Calculated properties

1. YIn11N12 in Cmc21, No. 36: r2SCAN+rVV10 density ρ 6.72 g/cm3, E_compound − E_competing phases 26 meV atom⁻¹, cohesive energy 4.07 eV/atom
2. Mg4RhPd6As6 in Im-3m, No. 229: r2SCAN magnetic moment per atom 0.00 μB/atom